Fe4Ga [I4/m], (121) surface by r²SCAN => E_ads(O) from r2SCAN -1.083 eV
LaZrIr [P4/nmm], (001) surface by r²SCAN => E_ads(O) from r2SCAN -2.20 eV, E_ads(N) from r2SCAN -1.81 eV, E_ads(N) − E_ads(O) (r2SCAN) 0.391 eV
Pt3Fe13 (001) [Amm2] by r²SCAN => E_ads(O) from r2SCAN -1.261 eV
Al3Ti2Li (001) [P4/mmm] by r²SCAN => E_ads(O) from r2SCAN -2.66 eV
Co3Fe2 (110) [I4/mmm] by r²SCAN => E_ads(O) from r2SCAN -0.815 eV
NiMo2Sb (110) [C2/m] by r²SCAN => E_ads(O) from r2SCAN -0.78 eV
NaMn7O12 [Im-3], (310) surface, slab: large by r²SCAN => E_ads(O) from r2SCAN 1.78 eV
Nb10C7 (151) [C2/m] by r²SCAN => E_ads(O) from r2SCAN -2.744 eV
NiTc3P4 (101) [Pm] by r²SCAN => E_ads(O) from r2SCAN -0.17 eV, E_ads(N) from r2SCAN 0.06 eV, E_ads(N) − E_ads(O) (r2SCAN) 0.23 eV
Co3Fe3Si2 (01-18) [R3m] by r²SCAN => E_ads(O) from r2SCAN -0.813 eV
GaCo4Y4 (100) [C2/m] by r²SCAN => E_ads(O) from r2SCAN -2.314 eV
Co5Fe4 (110) [I4/mmm] by r²SCAN => E_ads(O) from r2SCAN -0.863 eV
TiTa2B2 [P4/mbm], (201) surface by r²SCAN => E_ads(O) from r2SCAN -2.866 eV
Fe3ScSi2 (20-21) [P6/mmm] by r²SCAN => E_ads(O) from r2SCAN -2.067 eV
Zr4GaC3 [P63/mmc], (0001) surface by r²SCAN => E_ads(O) from r2SCAN -3.64 eV
skutterudite RhAs3 (100) by r²SCAN => E_ads(O) from r2SCAN 0.63 eV, E_ads(C) from r2SCAN 3.43 eV, E_ads(C) − E_ads(O) (r2SCAN) 2.801 eV
WSi (001) [P4/nmm] by r²SCAN => E_ads(O) from r2SCAN -0.42 eV, E_ads(C) from r2SCAN 1.55 eV, E_ads(C) − E_ads(O) (r2SCAN) 1.969 eV
Co3Ir5 [C2/c], (20-1) surface by r²SCAN => E_ads(O) from r2SCAN -0.052 eV
Fe6AlGe [P4/mmm], (112) surface by r²SCAN => E_ads(O) from r2SCAN -0.624 eV
Zr3Y2Si4 (100) [P21/c] by r²SCAN => E_ads(O) from r2SCAN -2.283 eV
Ga4Co3Fe (110) [P4/mmm] by r²SCAN => E_ads(O) from r2SCAN -0.17 eV, E_ads(N) from r2SCAN -0.01 eV, E_ads(N) − E_ads(O) (r2SCAN) 0.156 eV
Fe3Th2B6 (001) [Cmmm], slab: large by r²SCAN => E_ads(O) from r2SCAN -2.789 eV
AlCo4Fe (10-12) [P3m1], slab: large by r²SCAN => E_ads(O) from r2SCAN -0.918 eV
CuRb2F5 (111) [P4/mmm] by r²SCAN => E_ads(O) from r2SCAN 4.207 eV